Simulation summary

Compound	System	Functional	Remark	Result
Ru(0001) (clean surface)	(benzene)(1,3-cyclohexadiene)ruthenium adsorbed on a full inhibitor layer of aniline (bound by aniline → C6H6N* + ½ H2; 1.9 per nm²), less one molecule per cell,, 1.57 nm² cell	rev-vdW-DF2//r²SCAN+rVV10	not checked against measurements	ΔE_ads for the molecularly adsorbed state (negative = stable) -2.40 eV
low-density a-InGaZnO4 (ρ = 4.75 g/cm³)	In atom (with a share of the trapped electrons; neighbours O at 2.16, 2.16, 2.32 and 2.52 Å; nearest metal Ga at 2.70 Å; 1.8 Å from the defect) at an O vacancy (charge 0; the missing O was bonded to 2 In and 1 Ga; nearest metals Ga at 1.6 Å, In at 1.8 Å, In at 2.4 Å, Ga at 3.4 Å and In at 3.6 Å)	r²SCAN	not checked against measurements; a learned potential made the glass; with the core hole its sign may differ	initial-state chemical shift of the In 1s binding energy from its mean in the defect-free film 0.64 eV; defect-induced initial-state shift in the In 1s binding energy of the same atom 0.14 eV
3C-GaP	silicon at an interstitial site	HSE	the guest may have taken a host atom's site; this charge state isn't settled	distance between Si and its nearest neighbor P in the +3 charge state 2.26 Å
α-quartz SiO2	complex formed by hydrogen at an interstitial site and boron on the silicon site, in its lowest form at each charge	HSE	the supercell may bias an open shell's anisotropy; not checked against measurements	hydrostatic strain-induced shift in formation energy for charge state q = +1 at ΔV/V = -1.5%, with E_F at the valence band maximum -45 meV; hydrostatic strain-induced shift in formation energy for charge state q = +1 at ΔV/V = +1.5%, with E_F at the valence band maximum 49 meV; E_form(ε_biax = -2%) − E_form(ε_biax = 0), (001) plane, q = +1, E_F = E_V -95 meV; strain-induced shift in formation energy for the lowest-energy defect orientation, uniaxial stress along [100], -1% strain, q = +1, E_F = E_VBM -27 meV; strain-induced shift in formation energy for the lowest-energy defect orientation, uniaxial stress along [100], +1% strain, q = +1, E_F = E_VBM 31 meV